DFT results

| Formula | Space group | Case | Method | Remark | Result |
|---|---|---|---|---|---|
| a-InGaZnO4 (cooling rate 3 K/ps) | - | O atom (bonded to 2 In and 1 Zn; to 2 In, 1 Ga and 1 Zn without the defect; 1.54 Å from the defect) at interstitial H (charge -1; as a hydroxyl; nearest metals Ga at 2.4 Å, Ga at 2.4 Å, Zn at 2.5 Å, In at 3.1 Å and In at 3.2 Å) | LAK on r2SCAN geometries | such values missed their lab check; a learned potential made the glass; metals trap two of the electrons, and in HSE06 such forms are almost never as stable as charge +1; includes a lasting rearrangement of the glass | ¹⁷O C_Q -2.36 MHz |
| a-Si2N2O surface with 1.7 NH2 nm⁻², 3.4 OH nm⁻² and 3.4 NH nm⁻² | - | reaction O-H* + MoO2Cl2 → O-MoO2Cl* + HCl at a full inhibitor layer of (dimethylamino)trimethylsilane (bound by SiMe3(NMe2) + H* → SiC3H9* + C2H7N; 2.5 per nm²), 1.18 nm² cell, gas at 10 Pa | transition-state theory on HSE06-D3(BJ)//r2SCAN+rVV10 | not checked against measurements; its edge-sharing tetrahedra may be unusually reactive; one patch of a glass that a learned potential made; the slab has a lower form; with estimated vibrations | Arrhenius activation energy of the surface reaction starting from the adsorbed state at 400 °C 1.25 eV; log10 of the rate constant from the adsorbed state in s⁻¹ at 400 °C 1.7; log10(k_rev/s⁻¹) at 400 °C 11.9; log10 of the fraction of impinging molecules that react at 400 °C -11.6 |
| Nb(110) at a terrace loading of 3.3 F/nm² | - | etch step *NbOF + *F → NbOF2(g) (the Nb is an adatom, and takes F from the terrace), 1.23 nm² cell | r2SCAN+rVV10 | not checked against measurements; the open-shell product is less sure | reaction energy to the separated products 5.00 eV |
| HfO2(-111) (monoclinic, hydroxylated, 2.3 terminal OH nm⁻² + 2.3 bridging OH nm⁻²) | - | surface O atom (bonded to 3 Hf, and to Mo of the adsorbate; 1.3 Å below the adsorbate-free surface's top heavy atom) beside the adsorbed product of the step O-H* + Mo(NtBu)2(NMe2)2 → O-Mo(NtBu)2(NMe2)* + HNMe2, coverage 0.76 per nm² | PBEsol ΔSCF on r2SCAN+rVV10 geometries | its lab check passed, but had no case like this; the product may have lower forms | O 1s XPS peak position on a binding-energy scale zeroed at the adsorbate-free surface's vacuum level and calibrated with one measured line 535.19 eV; O 1s CLS relative to the substrate component -0.16 eV |
| e + CF3Cl → Cl + CF3+ + 2e (dissociative ionization, gas phase) | - | - | B2GP-PLYP-D3(BJ)//ωB97X-D3(BJ) | this method's mean absolute error is over its lab check's limit | thermochemical threshold E_th(0 K) 12.62 eV |
| single gas-phase pair of neutral B and As atoms | - | lowest electronic state found, relative to the separate atoms | scalar-relativistic LDA | not checked against measurements | pair potential V(r) at r = 0.8 Å 71.46 eV; pair potential V(r) at r = 0.9 Å 44.65 eV; pair potential V(r) at r = 1 Å 27.34 eV; pair potential V(r) at r = 1.1 Å 15.67 eV; pair potential V(r) at r = 1.2 Å 7.827 eV; pair potential V(r) at r = 1.3 Å 2.695 eV |
| the second transition state in the aqueous cleavage of the Si-O bond of SiF3-OSO2OH (a cluster model of SiO2 in sulfuric acid) by HF with H3O⁺ | - | 3 further explicit waters, etchant at 1 mol/L, its parts already together, associative path; at this point: Si-O breaks | ωB97M-V/SMD//B3LYP-D4 | - | Si–O(leaving group) Wiberg bond index 0.23; partial charge on the central Si from IAO population analysis 2.13 e; leaving O atom charge (IAO) -0.94 e |
| CH3N(CH3)CHCHN(CH3)CH3 adsorbate on Co(0001) | - | - | RPBE//rev-vdW-DF2 | the same calculation in rev-vdW-DF2 missed its lab check | energy of adsorption (negative = exothermic) 0.39 eV; formation energy relative to CH4(g), NH3(g) and H2(g) 8.44 eV |
| paratellurite (TeO2) | - | point defect P_{O} | r2SCAN with HSE06 band edges | an unsure finite-size correction; the host's gap may be too narrow; the carriers probably lie mostly on the host's atoms; this method missed its lab check | (+5/+4) transition level above the valence band 2.13 eV; (+5/+4) transition level below the conduction band 2.04 eV |
| 3C-SiC | - | point defect Pd_{C}, charge +2 | DFT (PBEsol) | from a small supercell, whose images affect the defect strongly | direction-independent on-site spring constant k of palladium 17.0 eV/Å² |
| La:ZrO2, tetragonal P42/nmc, 6.25% cation-site substitution with 1.56% compensating and 1.56% additional uncompensated O-site vacancies | - | stress-free, one quasi-random Zr30La2O62 cell | hybrid DFT (HSE06) | not checked against measurements; the tetragonal cell is distorted, and is tetragonal only on average | theoretical energy gap (counting any defect levels) 2.20 eV |
| (Gd, Ga)-codoped ZrO2 in the antipolar Pbca structure (3.12% and 3.12% cation substitution, respectively, with compensating vacancies at 1.56% of O sites) | - | stress-free, one quasi-random Zr30GdGaO63 cell | HSE06 on r2SCAN+rVV10 geometries | not checked against measurements | E − E_Pca2_1 -5.6 meV per formula unit |
| SiI3N(CH3)2* → N(CH3)2* + SiI3* on Si-terminated tetragonal WSi2(112) | - | - | RPBE//rev-vdW-DF2 | only an estimate, as no saddle converged; further bonds break past the saddle | apparent activation energy relative to the gas-phase reactant 0.70 eV |
| B19 WIr | - | - | TASK | not checked against measurements | specific Sharvin conductance, (111) plane 1.04 ×10¹⁵ S/m²; ballistic conductance per area, mean over all planes 1.00 ×10¹⁵ S/m² |
| the aqueous oxidation of the Si-Si bond of SiH(OH)2-SiH3 (a cluster model of silicon) by H2O2 | - | 3 further explicit waters, etchant at 1 mol/L, an alternative to the lowest path found, multistep oxidation | ωB97M-V/C-PCM//B3LYP-D4 | this method missed its lab check | ΔG‡(25 °C, largest rise from reactants or any earlier minimum) 93.9 kJ mol⁻¹ |
| O occupying a single Al vacancy 2.7 Å below the γ-TiAl(110) surface with Al termination | - | indices of the four-atom cell, O relaxes off the site | rev-vdW-DF2 | - | vertical offset of O above the highest atoms of the clean substrate -2.72 Å; Δr(O) relative to the lattice site 2.18 Å; shortest d(O–Al) 1.98 Å; shortest d(O–Ti) 2.05 Å; QTAIM charge of O -1.52 e; maximum relaxation distance of any host atom 0.09 Å |
| aqueous cleavage of the Si-O bond of SiF3-OSO2OH (a cluster model of SiO2 in sulfuric acid) by F⁻ | - | 3 further explicit waters, etchant at 1 mol/L, associative path | r2SCAN-D4/SMD//B3LYP-D4 | this method missed its lab check | Gibbs energy change ΔG for forming the prereaction complex from the separated reactants at 25 °C -82.4 kJ mol⁻¹; Gibbs free energy of the first transition state (Si-F bond formation and H transfer) relative to the separated reactants at 25 °C -78.5 kJ mol⁻¹; ΔG(INT1, adduct) at 25 °C relative to separated reactants -126.8 kJ mol⁻¹; Gibbs free energy of TS2 (Si–O bond formation with H transfer) relative to the separated reactants at 25 °C -107.8 kJ mol⁻¹; relative Gibbs energy of the adduct INT2 (25 °C, separated reactants as zero) -133.6 kJ mol⁻¹; Gibbs energy of the third reaction intermediate (adduct) minus the summed Gibbs energies of the individual reactants at 25 °C -116.0 kJ mol⁻¹ |
| amorphous Ga-Zn mixed oxide with a molar Ga-to-Zn ratio of 5:1 | - | O atom (neighbours Ga at 1.78 Å (which has 3 O), Ga at 1.90 Å (5 O), Ga at 2.00 Å (5 O); 3.18 Å from the defect) at an O vacancy (charge +1; the missing O was bonded to 2 Ga and 1 Zn; nearest metals Ga at 1.9 Å, Ga at 1.9 Å, Zn at 2.6 Å, Ga at 3.1 Å and Ga at 3.3 Å) | HSE06 on r2SCAN geometries | not checked against measurements; a learned potential made the glass; this form is never the stable one in HSE06 | ¹⁷O a_iso -25.7 MHz; ¹⁷O hyperfine tensor eigenvalue closest to zero -12.9 MHz; intermediate-magnitude principal value of the ¹⁷O hyperfine tensor -13.6 MHz; principal ¹⁷O HFCC (largest in magnitude) -50.5 MHz |
| Sn in place of one Rh atom 4.3 Å below the Al/Rh-terminated RhAl(110) surface | - | - | RPBE on rescaled rev-vdW-DF2 geometries | the same calculation in rev-vdW-DF2 missed its lab check on pure metals | impurity formation energy E_form for Sn in place of Rh, relative to the elemental solids α-Sn and Rh 4.42 eV |
| h-ZrRuAs | - | r2SCAN structure | LAK | - | specific Sharvin conductance, (0001) plane 0.705 ×10¹⁵ S/m²; specific Sharvin conductance, (10-10) plane 0.280 ×10¹⁵ S/m²; specific Sharvin conductance, (11-20) plane 0.278 ×10¹⁵ S/m²; specific Sharvin conductance, (10-11) plane 0.616 ×10¹⁵ S/m² |
| w-GaN with mutually compensating cation and nitrogen vacancies (4.17% and 4.17% of the respective sublattices) | - | stress-free, Ga46N46 cell | DFT (PBEsol) | not checked against measurements | electromechanical coupling coefficient k_t² 0.8 % |
| the gas-phase reaction Zr(NMe2)3(OEt) → ZrH(NMe2)3 + MeCHO | - | - | ωB97M(2)//PBE0-D3(BJ) | not checked against measurements | ΔH_rxn at 298 K 229.3 kJ mol⁻¹ |
| Ru(C2H5)Cp(CO)2 adsorbed on Ru(10-15) | - | - | rev-vdW-DF2 | - | zero-point energy change on adsorption (ΔZPE) -0.14 eV; net Bader charge of the adsorbate -1.11 e; adsorption-induced work function change at a coverage of one adsorbate per 1.69 nm² -0.24 eV; ω_max of the adsorbate (harmonic) 3123 cm⁻¹ |
| second transition state in the aqueous cleavage of the Si-O bond of SiF3-OSiH3 (a cluster model of SiO2) by HO2⁻ (keeping its O-O bond) | - | 3 further explicit waters, etchant at 1 mol/L, associative path; at this point: Si-O forms | B3LYP-D4/C-PCM | - | Si–O(leaving group) distance 1.676 Å; imaginary frequency magnitude 75 cm⁻¹; interatomic distance r(Si-O) for the developing bond 2.945 Å; entering group–reaction centre–leaving group angle 76 deg |
| Sm-doped polar orthorhombic HfO2 (Pca2₁) with Sm on 6.25% of cation sites and charge-compensating vacancies on 1.56% of O sites | - | stress-free, one quasi-random Hf30Sm2O63 cell, uniform polarization reversal with oxygen crossing the cation planes, through Pbcm | HSE06 on r2SCAN+rVV10 geometries | 4f levels left out | theoretical energy gap (at the transition state) 4.87 eV |
| the gas-phase dissociative ionization e⁻ + HfCl(NMe2)2 → Hf(NMe2)2⁺ + Cl + 2 e⁻ | - | - | PBE0-D3(BJ)//ωB97X-D3(BJ) | not checked against measurements | thermochemical threshold E_th(0 K) 10.92 eV |
| O-vacancy defect with NH added, near the a-HfO2/a-In2O3 heterointerface | - | 0.6 Å into the amorphous In2O3 from interface 1 | TASK | one site in one model; the glass itself may hold the carrier; includes a wider rearrangement of the stack; the same calculation in HSE06 missed its lab check | (+2/0) charge transition level above the VBM of amorphous In2O3 0.65 eV |
| an isolated pair of neutral Na and Fe atoms | - | lowest electronic state found, head-on collision, by centre-of-mass energy | scalar-relativistic ωB97M-V | not checked against measurements | distance of closest approach r_0 at E = 1 eV 1.927 Å; distance of closest approach r_0 at E = 3 eV 1.681 Å; distance of closest approach r_0 at E = 10 eV 1.383 Å; distance of closest approach r_0 at E = 30 eV 1.121 Å; distance of closest approach r_0 at E = 100 eV 0.856 Å; distance of closest approach r_0 at E = 300 eV 0.615 Å |
| Zn in place of Ga at the 180° domain wall on (10-10) in wurtzite GaN | - | the zigzag inversion boundary IDB*, charge -1, one defect per 99 Å² of wall, wall moving held flat | r2SCAN+rVV10 | not checked against measurements; uncorrected for its images' field, which can attract the wall | E_a for the wall step through the defect, easier direction 3.404 eV; migration barrier for the domain-wall step through the defect, harder direction 3.593 eV; overall DW propagation barrier across the defect site (easier direction) 3.572 eV; overall energy barrier for the domain wall to pass the defect, harder direction 3.593 eV |
| Hf5NiSn3 | P63/mcm | r2SCAN structure | DFT (r2SCAN) | - | ρ₀λ product along a (constant mean free path approximation) 26.8 ×10⁻¹⁶ Ω m²; resistivity–mean free path product for transport along c, constant-λ approximation 9.67 ×10⁻¹⁶ Ω m²; product of bulk resistivity and electron mean free path ρ_0λ (constant λ, conductivity averaged over directions) 16.9 ×10⁻¹⁶ Ω m² |
| clean Si(001)-(2×1) under +1.5% biaxial strain | - | reaction In (second layer) + Si (top layer) → In (top layer) + Si (second layer) (direct exchange between the top two layers; the two bonded atoms swap places directly, with no adatom or vacancy to help), 2.44 nm² cell | transition-state theory on HSE06-D3(BJ)//r2SCAN+rVV10 | not checked against measurements | log10 of k in 1/s for the activated step at a temperature of 400 °C 3.4; log10 of k in 1/s for the activated step at a temperature of 600 °C 5.7; log10 of k in 1/s for the activated step at a temperature of 800 °C 7.1; log10 of k in 1/s for the activated step at a temperature of 1000 °C 8.1 |
| gas-phase dissociative ionization e⁻ + Ir(C5Me5) → Ir + C5Me5⁺ + 2 e⁻ | - | - | PBE0-D3(BJ)//ωB97X-D3(BJ) | not checked against measurements; includes a large, rough spin-orbit shift; a ground state's spin is unsure | thermochemical threshold E_th(0 K) 9.71 eV |